Computed values

Co₂NiCuAl₄ (Amm2), neutral aluminum-site vacancy (V_Al) (site 2 of 2), 32 atoms per supercell, pure elements as reference / r2SCAN+rVV10 (remark: doubtful: it includes the strain energy of another functional's geometry) / formation energy 2.95 eV
K2Li2PbO4 (C2/m), neutral Li interstitial, 27-atom cell, from the pure elements / r2SCAN+rVV10 / formation energy -0.32 eV
MgNi₆Ga₈ (R3̄), neutral magnesium on the gallium site (Mg_Ga) (6-fold site), 30 atoms per supercell, pure elements as reference / r²SCAN / formation energy 0.58 eV
In₃GaAl₄N₈ (P3m1), neutral gallium interstitial (Gaᵢ), 48 atoms per supercell, pure elements as reference / PBEsol / formation energy 4.98 eV
Pb₅SSe₃Te (I4mm), neutral lead-site vacancy (V_Pb) (next to 1 S and 5 Se), 30 atoms per supercell, pure elements as reference / PBEsol / formation energy 2.27 eV
Pd5Si (Cmcm), neutral Pd vacancy (next to 10 Pd and 3 Si), 36-atom cell, Pd-rich / r²SCAN / formation energy 1.47 eV
WPd₁₂In₃ (P4/mmm), neutral palladium-site vacancy (V_Pd) (site 3 of 5), 32 atoms per supercell, pure elements as reference / rVV10 (remark: doubtful: it includes the strain energy of another functional's geometry) / formation energy 0.97 eV
In₅GaP₂As₄ (P3m1), neutral indium on the phosphorus site (In_P) (next to 4 In), 36 atoms per supercell, pure elements as reference / r²SCAN (remark: doubtful) / formation energy 2.51 eV